First-principles data

crystal, symmetry, case, method, result
YTiNi₄Ga₂, P6̄m2, -, HSE, density of states within about 0.2 eV of the Fermi level 0.597 states/eV per atom
ScTaO₄, C2/c, -, r²SCAN, static permittivity 26.4
Cs₂PtCl₂Br₂, Pmm2, (001) in-plane biaxial strain of -1%, r²SCAN, lattice constant a 4.792 Å; lattice constant b 7.519 Å; lattice constant c 7.640 Å; density 4.173 g/cm³; mean distance to the nearest neighbour 2.708 Å; shortest distance from Cs to its first shell of neighbours 3.534 Å
IrPt, R-3m, on the lattice of IrRh, r²SCAN, resistivity from phonons at 300 K (in the basal plane) 7.275 μΩ cm; resistivity from phonons at 300 K (along c) 6.136 μΩ cm; electron-phonon coupling constant λ 0.435; electrons' mean free path at 300 K 6.692 nm